1. tetragonal In₆TiZrSc₄ [I4/mmm]: PET-OMat-S (machine-learned potential) bulk modulus B_0 71 GPa
2. tetragonal PtRu₂Y₃ [P4/mmm]: PBEsol bulk modulus B_0 127 GPa
3. tetragonal Sr₂K₂AsP [P4̄m2]: PBEsol bulk modulus B_0 28 GPa
4. Ta2HfW5 [P-4m2]: SevenNet-l3i5 (machine-learned potential) bulk modulus B_0 260 GPa